Relaxed structures from a DFT study of Co on Zr's site at the prismatic ⟨a⟩ edge dislocation in Zr (P63/mmc)

They can include metastable forms and reference structures, such as a clean host or a free molecule. Learned potentials proposed many of the starting structures, and made any amorphous part.

The defect in the dipole's cell (CoZr647), relaxed in PBEsol with the first 426 atoms held:
648
Lattice="42.8226 0 0 1.4974 33.2304 0 0 0 10.2462" pbc="T T T"
Zr 19.105 1.843 0.001
Zr 2.595 1.905 0.001
Zr 5.899 1.98 0.001
Zr 9.207 1.999 0
Zr 12.515 1.992 0
Zr 15.815 1.95 0.001
Zr 24.057 4.397 0.002
Zr 40.414 4.427 0.001
Zr 20.778 4.509 0.001
Zr 0.894 4.551 0.001
Zr 17.471 4.646 0.001
Zr 4.231 4.682 0.001
Zr 7.544 4.727 0
Zr 10.853 4.735 0
Zr 14.162 4.714 0.001
Zr 28.981 7.032 0.002
Zr 32.212 7.011 0.002
Zr 35.45 7.041 0.002
Zr 25.745 7.098 0.002
Zr 38.702 7.116 0.001
Zr 22.488 7.199 0.002
Zr 41.988 7.227 0.001
Zr 19.185 7.325 0.002
Zr 2.51 7.369 0
Zr 5.886 7.537 -0.001
Zr 15.815 7.493 0.002
Zr 9.193 7.571 0
Zr 12.492 7.559 0
Zr 27.467 9.833 0.002
Zr 30.615 9.784 0.002
Zr 33.768 9.786 0.002
Zr 36.917 9.84 0.002
Zr 24.33 9.92 0.002
Zr 40.05 9.937 0.001
Zr 21.213 10.041 0.002
Zr 43.151 10.082 0
Zr 18.153 10.219 0.001
Zr 3.355 10.304 0
Zr 6.324 10.525 0
Zr 15.158 10.459 0
Zr 9.267 10.57 -0.001
Zr 12.204 10.558 0.001
Zr 29.077 12.608 0.002
Zr 32.178 12.577 0.002
Zr 35.278 12.61 0.002
Zr 25.98 12.685 0.002
Zr 38.373 12.695 0.002
Zr 22.896 12.801 0.002
Zr 41.447 12.831 0.001
Zr 1.659 13.036 0
Zr 19.847 12.976 0.001
Zr 4.687 13.236 0
Zr 16.818 13.181 0.001
Zr 7.727 13.33 0
Zr 10.751 13.344 0
Zr 13.777 13.309 0.001
Zr 27.572 15.465 0.002
Zr 24.507 15.57 0.001
Zr 39.818 15.588 0.002
Zr 21.46 15.733 0.001
Zr 42.86 15.772 0.001
Zr 18.414 15.911 0.001
Zr 3.085 15.954 0
Zr 15.351 16.044 0
Zr 6.154 16.076 0
Zr 9.221 16.135 0
Zr 12.281 16.124 0
Zr 23.054 18.491 0.001
Zr 1.485 18.677 0.001
Zr 19.999 18.65 0.001
Zr 4.565 18.797 0
Zr 16.923 18.771 0
Zr 7.654 18.88 0
Zr 10.747 18.906 0
Zr 13.839 18.861 0
Zr 21.606 21.376 0
Zr 2.952 21.513 0.001
Zr 18.519 21.497 0
Zr 6.061 21.604 0
Zr 12.302 21.647 0
Zr 15.416 21.59 0
Zr 9.18 21.653 0
Zr 20.145 24.205 0
Zr 4.434 24.31 0.001
Zr 17.028 24.303 0
Zr 7.579 24.374 0
Zr 10.735 24.395 0
Zr 13.888 24.37 0
Zr 18.805 26.991 0
Zr 5.873 27.066 0.001
Zr 9.109 27.109 0
Zr 12.341 27.111 0
Zr 15.57 27.069 0
Zr 20.538 29.638 0
Zr 4.163 29.723 0.001
Zr 17.263 29.738 0
Zr 7.441 29.791 0
Zr 10.717 29.817 0
Zr 13.992 29.8 0
Zr 22.217 32.285 0.001
Zr 2.478 32.367 0.001
Zr 18.929 32.405 0.001
Zr 5.774 32.464 0.001
Zr 9.064 32.509 0
Zr 12.359 32.514 0
Zr 15.648 32.483 0.001
Zr 20.722 0.927 2.562
Zr 0.959 1.019 2.562
Zr 17.437 1.04 2.562
Zr 4.252 1.104 2.562
Zr 7.548 1.144 2.562
Zr 10.858 1.146 2.562
Zr 14.158 1.115 2.562
Zr 22.4 3.577 2.563
Zr 42.074 3.641 2.563
Zr 19.111 3.702 2.562
Zr 2.565 3.772 2.562
Zr 5.868 3.815 2.562
Zr 9.192 3.811 2.562
Zr 12.52 3.81 2.562
Zr 15.829 3.793 2.562
Zr 24.126 6.227 2.563
Zr 27.36 6.154 2.563
Zr 37.06 6.177 2.563
Zr 20.871 6.325 2.563
Zr 40.314 6.259 2.563
Zr 0.78 6.364 2.562
Zr 4.149 6.444 2.561
Zr 7.514 6.436 2.561
Zr 10.855 6.436 2.562
Zr 14.204 6.439 2.563
Zr 17.565 6.43 2.563
Zr 32.183 8.837 2.564
Zr 25.886 8.916 2.563
Zr 29.029 8.854 2.564
Zr 35.339 8.866 2.564
Zr 38.481 8.937 2.563
Zr 22.765 9.011 2.563
Zr 41.598 9.038 2.562
Zr 19.672 9.122 2.563
Zr 1.852 9.156 2.561
Zr 7.788 9.242 2.561
Zr 10.742 9.245 2.56
Zr 13.693 9.245 2.559
Zr 4.849 9.253 2.56
Zr 16.643 9.253 2.563
Zr 27.494 11.63 2.563
Zr 30.61 11.58 2.564
Zr 33.733 11.583 2.563
Zr 36.851 11.641 2.563
Zr 24.39 11.719 2.563
Zr 39.957 11.738 2.563
Zr 21.299 11.835 2.563
Zr 43.042 11.869 2.562
Zr 3.256 12.031 2.561
Zr 18.245 11.991 2.562
Zr 6.252 12.135 2.561
Zr 9.245 12.12 2.561
Zr 12.247 12.128 2.562
Zr 15.234 12.129 2.562
Zr 32.161 14.324 2.564
Zr 25.983 14.445 2.563
Zr 29.068 14.361 2.563
Zr 35.254 14.362 2.564
Zr 38.341 14.453 2.564
Zr 22.905 14.56 2.562
Zr 41.419 14.58 2.563
Zr 19.847 14.716 2.562
Zr 1.649 14.751 2.562
Zr 4.686 14.91 2.562
Zr 16.806 14.877 2.562
Zr 7.721 14.977 2.562
Zr 10.741 14.984 2.562
Zr 13.764 14.97 2.562
Zr 24.488 17.296 2.563
Zr 21.44 17.472 2.562
Zr 42.862 17.494 2.562
Zr 18.396 17.64 2.562
Zr 3.083 17.668 2.562
Zr 6.146 17.778 2.561
Zr 9.209 17.829 2.561
Zr 12.265 17.821 2.561
Zr 15.333 17.754 2.562
Zr 23.052 20.226 2.562
Zr 20.008 20.408 2.561
Zr 16.929 20.532 2.562
Zr 4.534 20.555 2.562
Zr 7.631 20.631 2.562
Zr 13.832 20.615 2.561
Zr 10.731 20.654 2.562
Zr 21.695 23.168 2.561
Zr 18.584 23.295 2.561
Zr 6 23.404 2.562
Zr 12.303 23.443 2.561
Zr 15.45 23.387 2.561
Zr 9.15 23.45 2.561
Zr 20.449 26.014 2.561
Zr 4.234 26.131 2.562
Zr 17.187 26.119 2.561
Zr 7.483 26.199 2.562
Zr 10.718 26.221 2.562
Zr 13.95 26.192 2.561
Zr 18.88 28.819 2.561
Zr 5.808 28.908 2.562
Zr 15.611 28.906 2.561
Zr 9.079 28.956 2.562
Zr 12.346 28.957 2.561
Zr 20.542 31.496 2.562
Zr 4.143 31.59 2.562
Zr 17.265 31.596 2.562
Zr 7.425 31.656 2.562
Zr 10.708 31.683 2.562
Zr 13.991 31.662 2.562
Zr 19.105 1.843 5.124
Zr 2.595 1.905 5.124
Zr 5.899 1.98 5.124
Zr 9.207 1.999 5.123
Zr 12.515 1.992 5.123
Zr 15.815 1.95 5.124
Zr 24.057 4.397 5.125
Zr 40.414 4.427 5.124
Zr 20.778 4.509 5.124
Zr 0.894 4.551 5.124
Zr 17.471 4.646 5.124
Zr 4.231 4.682 5.124
Zr 7.544 4.728 5.123
Zr 10.853 4.735 5.123
Zr 14.162 4.714 5.124
Zr 28.981 7.032 5.125
Zr 32.212 7.011 5.125
Zr 35.45 7.041 5.125
Zr 25.745 7.098 5.125
Zr 38.702 7.116 5.125
Zr 22.489 7.199 5.125
Zr 41.988 7.227 5.124
Zr 19.185 7.325 5.125
Zr 2.51 7.369 5.123
Zr 5.886 7.537 5.122
Zr 15.815 7.493 5.125
Zr 9.193 7.571 5.123
Zr 12.492 7.559 5.123
Zr 27.467 9.833 5.125
Zr 30.615 9.784 5.125
Zr 33.768 9.786 5.125
Zr 36.917 9.84 5.125
Zr 24.33 9.92 5.125
Zr 40.05 9.937 5.124
Zr 21.213 10.041 5.125
Zr 43.151 10.082 5.123
Zr 18.153 10.219 5.124
Zr 3.355 10.304 5.123
Zr 6.324 10.525 5.123
Zr 15.158 10.459 5.123
Zr 9.267 10.57 5.123
Zr 12.204 10.558 5.124
Zr 29.077 12.608 5.125
Zr 32.178 12.577 5.125
Zr 35.278 12.609 5.125
Zr 25.98 12.685 5.125
Zr 38.373 12.694 5.125
Zr 22.896 12.801 5.125
Zr 41.447 12.831 5.124
Zr 1.659 13.036 5.123
Zr 19.847 12.975 5.125
Zr 4.687 13.236 5.123
Zr 16.818 13.181 5.124
Zr 7.727 13.33 5.123
Zr 10.75 13.344 5.123
Zr 13.776 13.309 5.124
Zr 27.572 15.465 5.125
Zr 24.507 15.57 5.124
Zr 39.818 15.588 5.125
Zr 21.46 15.733 5.124
Zr 42.86 15.772 5.124
Zr 18.414 15.911 5.124
Zr 3.085 15.954 5.123
Zr 15.351 16.044 5.124
Zr 6.154 16.076 5.123
Zr 9.221 16.135 5.123
Zr 12.281 16.124 5.123
Zr 23.054 18.491 5.124
Zr 1.485 18.677 5.124
Zr 19.999 18.65 5.124
Zr 4.565 18.797 5.123
Zr 16.923 18.771 5.124
Zr 7.654 18.88 5.123
Zr 10.747 18.906 5.123
Zr 13.839 18.861 5.123
Zr 21.606 21.376 5.123
Zr 2.952 21.513 5.124
Zr 18.519 21.497 5.123
Zr 6.061 21.604 5.123
Zr 12.302 21.647 5.123
Zr 15.416 21.59 5.123
Zr 9.18 21.653 5.123
Zr 20.145 24.205 5.123
Zr 4.434 24.31 5.124
Zr 17.028 24.303 5.123
Zr 7.579 24.374 5.123
Zr 10.735 24.395 5.123
Zr 13.888 24.37 5.123
Zr 18.805 26.991 5.123
Zr 5.873 27.066 5.124
Zr 9.109 27.109 5.123
Zr 12.341 27.111 5.123
Zr 15.57 27.069 5.123
Zr 20.538 29.638 5.123
Zr 4.163 29.723 5.124
Zr 17.263 29.738 5.123
Zr 7.441 29.791 5.123
Zr 10.717 29.817 5.123
Zr 13.992 29.8 5.123
Zr 22.217 32.285 5.124
Zr 2.478 32.367 5.124
Zr 18.929 32.405 5.124
Zr 5.774 32.464 5.124
Zr 9.064 32.509 5.124
Zr 12.359 32.514 5.123
Zr 15.648 32.483 5.124
Zr 20.722 0.927 7.685
Zr 0.959 1.019 7.685
Zr 17.437 1.04 7.685
Zr 4.252 1.104 7.685
Zr 7.547 1.144 7.685
Zr 10.857 1.146 7.685
Zr 14.158 1.115 7.685
Zr 22.4 3.577 7.686
Zr 42.074 3.641 7.686
Zr 19.111 3.702 7.685
Zr 2.565 3.772 7.686
Zr 5.868 3.815 7.685
Zr 9.192 3.811 7.685
Zr 12.52 3.81 7.685
Zr 15.829 3.793 7.685
Zr 24.126 6.227 7.686
Zr 27.36 6.154 7.686
Zr 37.06 6.177 7.686
Zr 20.871 6.325 7.686
Zr 40.314 6.259 7.686
Zr 0.78 6.364 7.685
Zr 4.149 6.444 7.684
Zr 7.513 6.436 7.684
Zr 10.855 6.436 7.685
Zr 14.203 6.439 7.686
Zr 17.565 6.43 7.686
Zr 32.183 8.837 7.687
Zr 25.886 8.916 7.686
Zr 29.029 8.854 7.687
Zr 35.339 8.866 7.687
Zr 38.481 8.937 7.686
Zr 22.765 9.011 7.686
Zr 41.598 9.038 7.685
Zr 19.672 9.122 7.686
Zr 1.852 9.156 7.684
Zr 7.788 9.242 7.684
Zr 10.742 9.245 7.683
Zr 13.693 9.245 7.682
Zr 4.849 9.253 7.683
Zr 16.643 9.253 7.686
Zr 27.495 11.63 7.686
Zr 30.61 11.58 7.687
Zr 33.733 11.583 7.687
Zr 36.851 11.641 7.686
Zr 24.39 11.719 7.686
Zr 39.957 11.738 7.686
Zr 21.299 11.835 7.686
Zr 43.042 11.869 7.685
Zr 3.256 12.031 7.684
Zr 18.245 11.991 7.685
Zr 6.252 12.135 7.684
Zr 9.245 12.12 7.684
Zr 12.247 12.129 7.685
Zr 15.234 12.129 7.685
Zr 32.161 14.324 7.687
Zr 25.983 14.445 7.686
Zr 29.068 14.36 7.687
Zr 35.254 14.362 7.687
Zr 38.341 14.453 7.687
Zr 22.905 14.56 7.686
Zr 41.419 14.58 7.686
Zr 19.847 14.716 7.685
Zr 1.649 14.751 7.685
Zr 4.686 14.91 7.685
Zr 16.806 14.877 7.685
Zr 7.721 14.977 7.685
Zr 10.741 14.984 7.685
Zr 13.764 14.969 7.685
Zr 24.488 17.296 7.686
Zr 21.44 17.472 7.685
Zr 42.862 17.494 7.685
Zr 18.396 17.64 7.685
Zr 3.083 17.668 7.685
Zr 6.146 17.778 7.684
Zr 9.209 17.829 7.684
Zr 12.265 17.821 7.684
Zr 15.333 17.754 7.685
Zr 23.052 20.226 7.685
Zr 20.008 20.408 7.684
Zr 16.929 20.532 7.684
Zr 4.534 20.555 7.685
Zr 7.631 20.631 7.685
Zr 13.832 20.615 7.684
Zr 10.731 20.654 7.685
Zr 21.695 23.168 7.684
Zr 18.584 23.295 7.684
Zr 6 23.404 7.685
Zr 12.303 23.443 7.684
Zr 15.45 23.387 7.684
Zr 9.15 23.45 7.684
Zr 20.449 26.014 7.684
Zr 4.234 26.131 7.685
Zr 17.187 26.119 7.684
Zr 7.483 26.199 7.685
Zr 10.719 26.221 7.684
Zr 13.95 26.192 7.684
Zr 18.88 28.819 7.685
Zr 5.808 28.908 7.685
Zr 15.611 28.906 7.684
Zr 9.079 28.956 7.684
Zr 12.346 28.957 7.685
Zr 20.542 31.496 7.685
Zr 4.143 31.59 7.685
Zr 17.265 31.596 7.685
Zr 7.425 31.656 7.685
Zr 10.708 31.683 7.685
Zr 13.991 31.662 7.685
Zr 32.226 1.493 0.013
Zr 27.326 4.311 -0.001
Zr 30.593 4.25 0.004
Zr 33.85 4.259 0.004
Zr 26.102 18.336 0.002
Zr 29.153 18.251 0.024
Zr 38.2 18.335 0.029
Zr 30.712 21.06 0.036
Zr 36.588 21.067 0.025
Zr 24.668 21.214 -0.001
Zr 42.669 21.386 0.007
Zr 26.359 23.983 0.031
Zr 23.273 24.078 0.003
Zr 40.962 24.101 0.027
Zr 28.688 26.725 0
Zr 25.338 26.782 0.013
Zr 22.056 26.878 0.004
Zr 42.152 26.869 0.025
Zr 2.618 26.977 0.004
Zr 27.071 29.415 0.005
Zr 23.803 29.514 0.002
Zr 40.392 29.463 0.003
Zr 43.7 29.604 0.003
Zr 32.049 32.019 0.009
Zr 35.412 32.035 0.008
Zr 29.356 23.916 0.179
Zr 37.916 23.944 0.176
Zr 32.099 26.764 0.151
Zr 35.356 26.767 0.152
Zr 33.654 21.341 0.378
Zr 30.524 0.749 2.562
Zr 23.991 0.82 2.562
Zr 27.243 0.771 2.563
Zr 33.933 0.764 2.563
Zr 37.216 0.814 2.563
Zr 40.482 0.891 2.562
Zr 28.926 3.434 2.563
Zr 32.219 3.409 2.563
Zr 25.66 3.495 2.563
Zr 35.516 3.459 2.563
Zr 38.792 3.539 2.563
Zr 30.589 6.113 2.563
Zr 33.821 6.123 2.563
Zr 33.684 17.033 2.564
Zr 30.629 17.074 2.563
Zr 36.742 17.143 2.564
Zr 27.559 17.193 2.563
Zr 39.816 17.318 2.563
Zr 32.132 19.751 2.563
Zr 35.197 19.783 2.564
Zr 29.168 19.981 2.562
Zr 26.128 20.056 2.562
Zr 38.17 20.101 2.563
Zr 41.185 20.24 2.563
Zr 1.433 20.431 2.563
Zr 31.361 22.663 2.562
Zr 36.005 22.685 2.563
Zr 27.953 22.755 2.562
Zr 39.391 22.905 2.563
Zr 24.832 22.974 2.562
Zr 42.505 23.179 2.563
Zr 2.831 23.315 2.563
Zr 33.682 24.84 2.563
Zr 27.124 25.748 2.562
Zr 30.418 25.765 2.562
Zr 37.016 25.815 2.563
Zr 23.739 25.87 2.561
Zr 40.347 25.876 2.563
Zr 43.771 26.009 2.563
Co 33.758 27.123 2.562
Zr 28.727 28.528 2.562
Zr 25.434 28.587 2.562
Zr 38.748 28.576 2.562
Zr 22.151 28.701 2.562
Zr 42.061 28.711 2.563
Zr 2.532 28.818 2.562
Zr 32.028 28.838 2.562
Zr 35.459 28.846 2.564
Zr 27.081 31.292 2.563
Zr 30.293 31.301 2.562
Zr 37.175 31.334 2.563
Zr 23.818 31.377 2.562
Zr 33.737 31.41 2.562
Zr 40.386 31.365 2.562
Zr 43.681 31.486 2.562
Zr 33.654 21.341 4.749
Zr 29.356 23.916 4.946
Zr 37.917 23.944 4.952
Zr 32.099 26.764 4.974
Zr 35.356 26.767 4.974
Zr 28.935 1.546 5.13
Zr 32.226 1.493 5.113
Zr 25.657 1.632 5.127
Zr 35.52 1.568 5.131
Zr 22.39 1.721 5.127
Zr 38.809 1.665 5.128
Zr 42.1 1.768 5.127
Zr 27.326 4.311 5.127
Zr 30.593 4.251 5.122
Zr 33.85 4.259 5.123
Zr 37.127 4.332 5.127
Zr 30.637 15.4 5.13
Zr 33.694 15.386 5.131
Zr 36.757 15.461 5.13
Zr 32.184 18.207 5.136
Zr 35.157 18.226 5.136
Zr 26.102 18.336 5.125
Zr 29.153 18.251 5.102
Zr 38.2 18.334 5.097
Zr 41.244 18.509 5.128
Zr 30.712 21.06 5.088
Zr 36.588 21.066 5.101
Zr 24.668 21.214 5.125
Zr 42.668 21.386 5.12
Zr 26.36 23.982 5.094
Zr 23.274 24.079 5.12
Zr 40.963 24.1 5.1
Zr 1.271 24.205 5.129
Zr 28.688 26.725 5.125
Zr 38.795 26.738 5.137
Zr 25.337 26.782 5.112
Zr 22.056 26.878 5.12
Zr 42.152 26.869 5.101
Zr 2.618 26.977 5.12
Zr 27.071 29.414 5.12
Zr 30.328 29.378 5.141
Zr 33.739 29.376 5.129
Zr 37.137 29.393 5.144
Zr 23.803 29.514 5.123
Zr 40.393 29.462 5.122
Zr 43.7 29.604 5.123
Zr 32.048 32.02 5.117
Zr 35.412 32.034 5.118
Zr 28.739 32.113 5.135
Zr 38.719 32.147 5.138
Zr 25.483 32.177 5.129
Zr 41.995 32.228 5.128
Zr 27.69 21.099 5.154
Zr 39.614 21.23 5.177
Zr 32.163 23.99 5.413
Zr 35.121 23.991 5.435
Zr 27.272 0.746 7.685
Zr 30.575 0.691 7.686
Zr 33.879 0.706 7.686
Zr 24.005 0.813 7.685
Zr 37.181 0.789 7.686
Zr 40.468 0.883 7.686
Zr 28.948 3.42 7.686
Zr 32.218 3.384 7.686
Zr 35.492 3.445 7.686
Zr 25.671 3.486 7.686
Zr 38.781 3.53 7.686
Zr 30.593 6.106 7.686
Zr 33.817 6.115 7.686
Zr 30.615 17.115 7.686
Zr 33.684 17.109 7.686
Zr 27.562 17.18 7.686
Zr 36.758 17.178 7.687
Zr 39.81 17.301 7.686
Zr 29.171 19.902 7.686
Zr 32.205 19.858 7.684
Zr 35.12 19.87 7.688
Zr 38.167 19.977 7.686
Zr 26.099 20.053 7.685
Zr 41.231 20.251 7.686
Zr 1.444 20.446 7.686
Zr 33.639 22.527 7.686
Zr 30.649 22.568 7.686
Zr 36.653 22.611 7.685
Zr 27.821 22.873 7.685
Zr 24.818 22.999 7.685
Zr 39.452 23.113 7.687
Zr 42.507 23.184 7.686
Zr 2.843 23.314 7.686
Zr 30.405 25.683 7.686
Zr 37.014 25.699 7.687
Zr 27.01 25.779 7.685
Zr 33.709 25.816 7.687
Zr 23.719 25.889 7.685
Zr 40.536 25.919 7.685
Zr 43.79 26.035 7.685
Zr 28.708 28.487 7.685
Zr 32.008 28.509 7.685
Zr 35.45 28.521 7.685
Zr 25.42 28.581 7.685
Zr 38.758 28.551 7.686
Zr 22.146 28.702 7.684
Zr 42.081 28.705 7.686
Zr 2.542 28.823 7.685
Zr 30.393 31.234 7.686
Zr 33.73 31.23 7.686
Zr 27.108 31.262 7.686
Zr 37.062 31.263 7.686
Zr 40.361 31.338 7.686
Zr 23.82 31.374 7.685
Zr 43.68 31.485 7.685
Zr 35.121 23.99 9.937
Zr 32.162 23.991 9.958
Zr 28.934 1.546 10.242
Zr 25.657 1.632 10.244
Zr 35.52 1.568 10.242
Zr 22.39 1.721 10.245
Zr 38.809 1.665 10.244
Zr 42.1 1.768 10.245
Zr 37.128 4.332 10.245
Zr 30.637 15.4 10.243
Zr 33.694 15.386 10.242
Zr 36.757 15.461 10.244
Zr 32.184 18.209 10.234
Zr 35.157 18.225 10.239
Zr 41.244 18.508 10.244
Zr 27.69 21.099 10.217
Zr 39.614 21.23 10.197
Zr 1.271 24.206 10.243
Zr 38.796 26.738 10.235
Zr 30.328 29.378 10.23
Zr 33.74 29.376 10.243
Zr 37.137 29.392 10.228
Zr 28.739 32.114 10.237
Zr 38.719 32.147 10.234
Zr 25.483 32.177 10.243
Zr 41.995 32.228 10.243
